| Compound | Case | Functional | Remark | Result |
|---|---|---|---|---|
| chlorine-terminated Ge(001)-2×1 surface | reaction SiH4(g) + Cl* → SiH3* + HCl(g) (exchange with a surface group; the two bonds swap partners) at a surface Ge atom, 2.56 nm² cell | RPBE//r2SCAN+rVV10 | not checked against measurements | precursor-state adsorption energy before reaction (negative = bound) 0.33 eV; overall reaction energy, from separated reactants to separated products 0.27 eV; pre-desorption reaction energy, from separated reactants to adsorbed products 0.89 eV; energy of desorption of the gaseous product -0.62 eV |
| gaseous Rh(CO)(NH3)⁺ | triplet, cation of: ammine(carbonyl)rhodium | ωB97M-V//ωB97X-D3(BJ) | the singlet is spin-contaminated, so the true gap may differ much; a ground state's spin is unsure | singlet–triplet electronic energy gap (ES − ET) 0.13 eV |